Computed values

Calculations on the reaction Si-N + HF → Si-F + H-N of one molecule with one Si-N bond in hydrogenated amorphous SiCN with 39 atomic percent hydrogen (simulated as Si₃₆N₂₂C₂₈H₅₄) (at one 1.77 Å bond picked for a low transition state, with the attacked Si bonded to 1 H and 3 N, and the leaving N to 1 H and 2 Si at angles of 114° and 126° to the bond, in the product) with r2SCAN+rVV10 (remark: the glass is a bond-switching model) yield a Bader charge on the attacked Si atom of 3.02 e, a Bader charge on the leaving N atom of -1.60 e, a net Bader charge on the reacting molecule's F of -0.88 e and a partial charge (Bader) on the transferred H of 0.43 e.
With r2SCAN+rVV10, we obtain for the reaction Si-O + HBr → Si-Br + H-O of one molecule with one Si-O bond in organosilicate glass (SiCOH) in porous form (methyl:Si = 2:3, cell formula Si₂₇C₁₈O₄₅H₅₄) (TS, one representative site with initial d(Si–O) = 1.61 Å and ∠Si–O–Si = 143°, attacked Si neighbors 4 O, leaving O neighbors 2 Si) (remark: the glass is a bond-switching model; the highest of 2 saddles) a Bader charge on the attacked Si atom of 3.20 e, a Bader charge on the leaving O atom of -1.51 e, a net Bader charge on the reacting molecule's Br of -0.73 e and a partial charge (Bader) on the transferred H of 0.67 e.
Calculations on the reaction Si-O + HF → Si-F + H-O of one molecule with one Si-O bond in amorphous SiO2 of low density (at one 1.63 Å bond picked for a low product, with the attacked Si bonded to 4 O, and the leaving O to 2 Si at an angle of 160° to the bond, at the transition state) with r2SCAN+rVV10 (remark: the glass is a bond-switching model) yield a Bader charge on the attacked Si atom of 3.27 e, a Bader charge on the leaving O atom of -1.56 e, a net Bader charge on the reacting molecule's F of -0.79 e and a partial charge (Bader) on the transferred H of 0.68 e.